Formula & Case & Method & Remark & Hf 4f7/2 binding energy shift relative to the substrate peak [eV] \\
\hline
hydroxylated (001) surface of monoclinic HfO$_{2}$ with 7.6 bridging OH groups per nm² & surface Hf atom (bonded to 6 O, and to O of the adsorbate; 1.1 Å below the adsorbate-free surface's top heavy atom) beside the adsorbed product of the step O-Hf(NEtMe)3* + H2O → O-Hf(NEtMe)2(OH)* + HNEtMe (earlier: Hf(NEtMe)4 binds at O-H and loses NEtMe as HNEtMe), coverage 0.95 × 10¹⁴ cm⁻² & HSE06 ΔSCF on r2SCAN+rVV10 geometries & its lab check passed, but had no case like this; the product may have lower forms; less sure for a transition metal in a compound & -0.09 \\